Relaxed structures from a DFT study of GaAlAs2 (P-4m2) with Si on 3.12% of the Al sites (3.4×10²⁰ cm⁻³); ordered alloy, periodic array of neutral dopants, at the undoped r2SCAN lattice

They can include metastable forms, forms that only their symmetry keeps from distorting, and reference structures, such as a clean host or a free molecule. Many lattices were held, and may come from another functional.

A doped cell (31 Al, 64 As, 32 Ga and 1 Si atoms), relaxed in r2SCAN on the undoped crystal's lattice:
128
Lattice="8.0284 8.0284 11.3381 8.0284 -8.0284 -11.3381 -8.0284 8.0284 -11.3381" pbc="T T T"
Al -2.006 2.007 -19.816
As 2.007 0.049 -18.458
Ga -0.023 3.997 -17.004
As 4.008 -2.003 -15.591
As -0.002 2.007 -15.574
As 4.017 2.007 -15.574
Al 2.007 -2.005 -14.17
Al 2.007 2.007 -14.163
Al 2.007 6.019 -14.17
As 6.026 -4.021 -12.754
As 2.007 0 -12.758
As 6.02 -0.001 -12.761
As -2.006 4.015 -12.761
As 2.007 4.014 -12.758
As 6.02 4.015 -12.761
Ga 4.014 -4.012 -11.337
Ga 0 0.002 -11.337
Ga 4.015 0.002 -11.337
Ga 0 4.012 -11.337
Ga 4.015 4.012 -11.337
Ga -4.031 8.005 -11.342
Ga 0 8.026 -11.337
Ga 4.014 8.026 -11.337
As 8.077 -6.021 -9.887
As 4.013 -2.006 -9.916
As 8.023 -2 -9.914
As 0.001 2.007 -9.914
As 4.013 2.007 -9.914
As 8.026 2.007 -9.912
As -4.009 6.014 -9.914
As 0.002 6.02 -9.916
As 4.013 6.02 -9.916
As 8.023 6.014 -9.914
Al 2.007 -2.004 -8.503
Al 6.014 -2 -8.504
Al -2.004 2.007 -8.504
Al 2.007 2.007 -8.504
Al 6.018 2.007 -8.504
Al -6.021 6.022 -8.529
Al -2 6.014 -8.504
Al 2.007 6.018 -8.503
Al 6.014 6.014 -8.504
Al -2.008 10.036 -8.478
Al 2.007 10.035 -8.501
As 10.035 -4.063 -7.12
As 6.014 -4.009 -7.093
As 2.007 0.001 -7.093
As 6.02 0.002 -7.091
As 10.035 -0.014 -7.092
As -2.006 4.013 -7.091
As 2.007 4.013 -7.093
As 6.02 4.013 -7.091
As 10.035 4.028 -7.092
As -2 8.023 -7.093
As 2.007 8.026 -7.095
As 6.014 8.023 -7.093
Ga 0.002 0 -5.671
Ga 4.012 0 -5.671
Ga 8.026 0 -5.67
Ga -4.012 4.014 -5.67
Ga 0.002 4.015 -5.671
Ga 4.012 4.015 -5.671
Ga 8.026 4.014 -5.67
Ga -3.991 8.046 -5.666
Ga 0.008 8.028 -5.665
Ga 4.006 8.028 -5.665
Ga 8.005 8.046 -5.666
Ga -3.991 12.025 -5.666
Ga 0.008 12.043 -5.665
Ga 4.006 12.043 -5.665
As 8.035 -2.011 -4.253
As 12.036 -2.011 -4.253
As 8.035 6.026 -4.253
As 4.015 -2.006 -4.246
As 0 2.007 -4.249
As 4.014 2.007 -4.249
As 8.029 2.007 -4.246
As 12.042 2.007 -4.246
As -0.001 6.02 -4.246
As 4.015 6.02 -4.246
As 0.002 10.035 -4.247
As 4.013 10.036 -4.247
Al 6.021 -2.008 -2.835
Al -2.005 2.007 -2.837
Al 2.007 2.007 -2.844
Al 6.019 2.007 -2.837
Al 10.035 2.007 -2.835
Al -2.006 6.022 -2.835
Al 2.007 6.031 -2.84
Al 6.021 6.022 -2.835
Al -1.998 10.036 -2.829
Al 2.007 10.035 -2.835
Al 6.012 10.035 -2.829
Al 2.007 14.04 -2.84
As 2.007 -0.002 -1.433
As 6.017 0.007 -1.416
As 10.035 0 -1.423
As 14.054 0.007 -1.416
As 2.007 4.017 -1.433
As 6.017 4.008 -1.416
As 10.035 4.014 -1.423
As 2.007 8.03 -1.422
As 6.023 8.028 -1.423
As 2.007 12.041 -1.422
Ga 0.017 4.037 -0.003
Ga 3.997 4.037 -0.003
Ga 8.028 4.016 0.001
Ga 0 8.036 -0.004
Ga 4.015 8.036 -0.004
Ga 0 12.035 -0.004
Ga 4.015 12.035 -0.004
Ga 0.017 16.034 -0.003
As 8.015 2.007 1.423
As 12.056 2.007 1.423
As 4.019 6.029 1.424
As 8.03 6.022 1.422
As 4.016 10.036 1.426
As 3.966 2.007 1.451
Si 2.007 2.007 2.835
Al 2.007 6.02 2.809
Al 6.028 6.028 2.835
Al 2.007 10.035 2.832
As 6.029 4.019 4.245
As 10.036 4.016 4.243
As 6.022 8.03 4.247
Ga 4.016 8.028 5.668
As 8.028 6.023 7.092
Al 6.022 6.021 8.504
